- a-Al<sub>2</sub>O<sub>3</sub> slab with 7.2 surface OH per nm², dicarbonyl(methylcyclopentadienyl)(nitrosyl)molybdenum adsorbed on a full inhibitor layer of bis(dimethylamino)dimethylsilane (bound by SiMe2(NMe2)2 + H* → SiC4H12N* + C2H7N; 1.8 per nm²), less one molecule per cell,, supercell area 1.11 nm², p<sub>gas</sub> = 10 Pa: transition-state theory on r2SCAN+rVV10 (remark: not checked against measurements; one patch of a glass that a learned potential made; the slab has a lower form; with estimated vibrations) log10 of the equilibrium fractional coverage of the molecular (non-dissociated) precursor state at 250 °C, ignoring its reactions -5.2
- bare W(110) surface, tetrakis(dimethylamido)hafnium adsorbed on a full inhibitor layer of 3-hexyne (bound by hexyne → C6H9* + ½ H2; 3.4 per nm²), supercell area 1.48 nm², p<sub>gas</sub> = 10 Pa: transition-state theory on r2SCAN+rVV10 (remark: not checked against measurements; with estimated vibrations) log10 of the equilibrium fractional coverage of the molecular (non-dissociated) precursor state at 250 °C, ignoring its reactions -9.0
- amorphous SiO2 with 4.1 OH per nm², tetrakis(dimethylamido)hafnium adsorbed on a full inhibitor layer of butylphosphonic acid (bound by BuPO3H2 + OH* → PC4H10O3* + H2O; 3.4 per nm²), 1.45 nm² cell, gas at 10 Pa: transition-state theory on optB88-vdW//r2SCAN+rVV10 (remark: not checked against measurements; one patch of a glass that a learned potential made; the slab has a lower form; with estimated vibrations) log10 of the equilibrium fractional coverage of the molecular (non-dissociated) precursor state at 250 °C, ignoring its reactions -6.5
- a-Si<sub>3</sub>N<sub>4</sub> with an areal density of 4.3 per nm² for NH<sub>2</sub> and 4.3 per nm² for NH, tricarbonyl(cycloheptatriene)molybdenum adsorbed on a full inhibitor layer of butanal (bound by butanal → C4H8O*; 0.9 per nm²), supercell area 1.16 nm², p<sub>gas</sub> = 10 Pa: transition-state theory on r2SCAN+rVV10 (remark: not checked against measurements; one patch of a glass that a learned potential made; the slab has a lower form; with estimated vibrations) log10 of the equilibrium fractional coverage of the molecular (non-dissociated) precursor state at 250 °C, ignoring its reactions -6.0
- bare Ru(0001), bis(acetylacetonato)dicarbonylruthenium adsorbed on a full inhibitor layer of (dimethylamino)trimethylsilane (bound by SiMe3(NMe2) → SiC5H14N* + ½ H2; 1.9 per nm²), less one molecule per cell,, 1.57 nm² cell, gas at 10 Pa: transition-state theory on r2SCAN+rVV10 (remark: not checked against measurements; with estimated vibrations) log10 of the equilibrium fractional coverage of the molecular (non-dissociated) precursor state at 250 °C, ignoring its reactions 0.0
- bare TiN(100), diethylzinc adsorbed, 1.16 nm² cell, gas at 10 Pa: transition-state theory on r2SCAN+rVV10 (remark: not checked against measurements) log10 of the equilibrium fractional coverage of the molecular (non-dissociated) precursor state at 250 °C, ignoring its reactions -1.6